Computed values

Formula & Space group & Case & Functional & Remark & ²⁷Al nuclear quadrupole coupling constant (NQCC) [MHz] \\
\hline
alpha-Al2O3 & R-3c & Ge on Al's site next to a vacancy of O, charge 0, spin 1/2, about C1 symmetry, nucleus: Al with 5 O at 1.85 to 1.97 Å, 2.91 Å from the atom with the most spin & DD-PBE0 on HSE06 geometries & the sign means little, as η is near 1 & 2.16 \\